Computed values

Compound, Space group, Theory, Result
K₄Os₂OCl₁₀, No. 139, r2SCAN+rVV10, m* of holes parallel to the (001) plane 1.6 m_0
Ca2Pd6SiP, Pmmn, DFT-r2SCAN, "optical dielectric constant (real part, 633 nm) 0.07; ε2 at 633 nm 14"